r2SCAN with semicore states run on am-In2O3, In atom (bonded to 6 O at 2.07 to 2.30 Å), defect-free, melt-quenched sample 3 (remark: such values missed their lab check, which had only other elements; a learned potential made the glass) finished: C_Q(¹¹⁵In) = -139 MHz
LAK on r2SCAN geometries run on a-InGaZnO4 obtained at a quenching rate of 270 K ps⁻¹, In atom (bonded to 5 O; to 6 O without the defect; 2.59 Å from the defect) at an O vacancy holding one H (charge -1; as H on metal; the missing O was bonded to 1 In, 1 Ga and 2 Zn; nearest metals Zn at 1.7 Å, Zn at 1.8 Å, Ga at 1.8 Å, In at 2.6 Å and Zn at 3.3 Å) (remark: such values missed their lab check, which had only other elements; a learned potential made the glass; it may ionize in a larger cell; metals trap two of the electrons, and in HSE06 such forms are almost never as stable as charge +1) finished: C_Q(¹¹⁵In) = -292 MHz
HSE06 on r2SCAN geometries run on a-InGaZnO (In:Ga:Zn = 4:2:3), In atom (bonded to 7 O; to 6 O without the defect; 2.84 Å from the defect) at interstitial H (charge +1; as a hydroxyl; nearest metals In at 2.7 Å, Ga at 2.7 Å, In at 2.8 Å, In at 2.8 Å and Ga at 3.2 Å) (remark: such values missed their lab check, which had only other elements; a learned potential made the glass) finished: C_Q(¹¹⁵In) = -212 MHz
r2SCAN with semicore states run on a-InGaZnO (In:Ga:Zn = 10:1:1), In atom (bonded to 5 O at 2.08 to 2.19 Å) (the lower in coupling of 2 such), defect-free, melt-quenched sample 4 (remark: such values missed their lab check, which had only other elements; a learned potential made the glass; the sign means little, as η is near 1) finished: C_Q(¹¹⁵In) = 224 MHz
LAK on r2SCAN geometries run on a-InGaZnO (In:Ga:Zn = 2:1:1), In atom (with a share of the trapped electrons; neighbours O at 2.15, 2.20 and 2.36 Å; nearest metal Ga at 2.71 Å; 1.49 Å from the defect) at an O vacancy (charge 0; the missing O was bonded to 1 In and 2 Ga; nearest metals In at 1.5 Å, Ga at 1.7 Å, Ga at 2.8 Å, Zn at 3.2 Å and Zn at 3.3 Å) (remark: such values missed their lab check, which had only other elements; a learned potential made the glass) finished: C_Q(¹¹⁵In) = -412 MHz, η (EFG) = 0.38
LAK on r2SCAN geometries run on a-InGaZnO (In:Ga:Zn = 3:2:1), In atom (bonded to 6 O at 2.12 to 2.37 Å), defect-free, melt-quenched sample 1 (remark: such values missed their lab check, which had only other elements; a learned potential made the glass) finished: C_Q(¹¹⁵In) = 283 MHz
HSE06 on r2SCAN geometries run on a-InGaZnO (In:Ga:Zn = 2:2:1), In atom (bonded to 6 O at 2.11 to 2.29 Å), defect-free, melt-quenched sample 7 (remark: such values missed their lab check, which had only other elements; a learned potential made the glass) finished: C_Q(¹¹⁵In) = -195 MHz
HSE06 on r2SCAN geometries run on a-InGaZnO (In:Ga:Zn = 3:1:1), In atom (bonded to 5 O and 1 H; to 6 O without the defect; 1.91 Å from the defect) at an O vacancy holding one H (charge -1; as H on metal; the missing O was bonded to 2 In and 1 Zn; nearest metals In at 1.6 Å, In at 2.1 Å, In at 2.2 Å, Zn at 2.6 Å and Zn at 3.1 Å) (remark: such values missed their lab check, which had only other elements; a learned potential made the glass; it may ionize in a larger cell; metals trap two of the electrons, and in HSE06 such forms are almost never as stable as charge +1) finished: C_Q(¹¹⁵In) = 299 MHz
r²SCAN run on a-InGaZnO (In:Ga:Zn = 3:1:2), In atom (bonded to 5 O at 2.05 to 2.37 Å), defect-free, melt-quenched sample 7 (remark: such values missed their lab check, which had only other elements; a learned potential made the glass) finished: C_Q(¹¹⁵In) = 234 MHz, η (EFG) = 0.60
r²SCAN run on In-Ga-O in the amorphous phase (In:Ga at. ratio 3:1), In atom (bonded to 5 O and 1 H; to 6 O without the defect; 2.03 Å from the defect) at an O vacancy holding two H (charge 0; as two H on metals; the missing O was bonded to 3 In; nearest metals In at 1.9 Å, In at 2.1 Å, In at 2.1 Å, In at 3.7 Å and In at 3.7 Å) (remark: such values missed their lab check, which had only other elements; a learned potential made the glass) finished: C_Q(¹¹⁵In) = -134 MHz, η (EFG) = 0.87
HSE06 on r2SCAN geometries run on a-InGaZnO (In:Ga:Zn = 5:1:6), In atom (bonded to 6 O; to 5 O without the defect; 3.48 Å from the defect) at interstitial H (charge +1; as a hydroxyl; nearest metals Zn at 2.5 Å, In at 2.6 Å, In at 2.7 Å, In at 3.1 Å and Ga at 3.2 Å) (remark: such values missed their lab check, which had only other elements; a learned potential made the glass) finished: C_Q(¹¹⁵In) = -324 MHz
HSE06 on r2SCAN geometries run on a-InGaZnO (In:Ga:Zn = 2:1:2), In atom (bonded to 6 O at 2.07 to 2.51 Å), defect-free, melt-quenched sample 2 (remark: such values missed their lab check, which had only other elements; a learned potential made the glass) finished: C_Q(¹¹⁵In) = -317 MHz
LAK on r2SCAN geometries run on a-InGaZnO (In:Ga:Zn = 5:1:3), In atom (bonded to 6 O at 2.04 to 2.41 Å) (the lower in coupling of 2 such), defect-free, melt-quenched sample 4 (remark: such values missed their lab check, which had only other elements; a learned potential made the glass) finished: C_Q(¹¹⁵In) = -349 MHz
HSE06 on r2SCAN geometries run on amorphous In-Zn oxide (In:Zn = 5:1), In atom (bonded to 6 O; to 5 O without the defect; 2.64 Å from the defect) at interstitial H (charge -1; as a hydroxyl; nearest metals Zn at 2.5 Å, In at 2.6 Å, In at 2.8 Å, In at 2.9 Å and In at 2.9 Å) (remark: such values missed their lab check, which had only other elements; a learned potential made the glass; it may ionize in a larger cell; metals trap two of the electrons, and in HSE06 such forms are almost never as stable as charge +1; includes a lasting rearrangement of the glass) finished: C_Q(¹¹⁵In) = 144 MHz
r²SCAN run on a-InGaZnO (In:Ga:Zn = 1:3:2), In atom (bonded to 5 O; 2.69 Å from the defect) at interstitial H (charge +1; as a hydroxyl; nearest metals Ga at 2.4 Å, In at 2.7 Å, In at 2.7 Å, Ga at 3.0 Å and Zn at 3.3 Å) (remark: such values missed their lab check, which had only other elements; a learned potential made the glass) finished: C_Q(¹¹⁵In) = 157 MHz, η (EFG) = 0.71
LAK on r2SCAN geometries run on amorphous In-Ga oxide (In:Ga = 1:1), In atom (bonded to 6 O; 3.78 Å from the defect) at an O vacancy holding two H (charge +2; as one H on metal and a hydroxyl; the missing O was bonded to 1 In and 2 Ga; nearest metals In at 2.0 Å, Ga at 2.2 Å, Ga at 2.2 Å, Ga at 3.2 Å and In at 3.3 Å) (remark: such values missed their lab check, which had only other elements; a learned potential made the glass; the structure isn't a minimum in HSE06) finished: C_Q(¹¹⁵In) = 137 MHz